formula, case, functional, remark, "O 1s binding energy (referenced to the vacuum level of the adsorbate-free surface, calibrated to one measured line) [eV]", binding energy offset of the oxygen 1s photoemission peak from the substrate's own peak [eV]
"silanol-terminated SiO2 (α-cristobalite, (101) face) with 4.9 single ≡Si–OH sites per nm²", "surface O atom (bonded to Si, and to Hf of the adsorbate; 0.3 Å below the adsorbate-free surface's top heavy atom) beside the adsorbed product of the step Hf-O-H* + SiH3(NiPr2) → Hf-O-SiH3* + HNiPr2 (earlier: HfCl4 binds at O-H and loses Cl as HCl, then H2O replaces the grafted group's Cl with OH, releasing HCl (three times)), surface coverage 0.61 nm⁻²", HSE06 ΔSCF on r2SCAN+rVV10 geometries, "its lab check passed, but had no case like this; the product may have lower forms", 537.16, -0.79